Computed values

gaseous SiMe3(O2CH)⁺ (doublet, cation of: (formato)trimethylsilane) was studied in ωB97X-D3(BJ), where its highest Hirshfeld spin density on any one methyl ligand equals 0.75 and its Hirshfeld spin population on the formato ligand equals 0.03.
gaseous BMe3(AsH3)⁺ (doublet, cation of: (arsine)trimethylboron) was studied in ωB97X-D3(BJ), where its highest Hirshfeld spin density on any one methyl ligand equals 0.66 and its Hirshfeld spin population on the arsine ligand equals 0.04.
Within ωB97X-D3(BJ), gaseous BMe2(OtBu)⁺ (doublet, cation of: (tert-butoxy)dimethylborane) is found to have a highest Hirshfeld spin density on any one methyl ligand of 0.38 and a Hirshfeld spin density on the OtBu ligand of 0.26.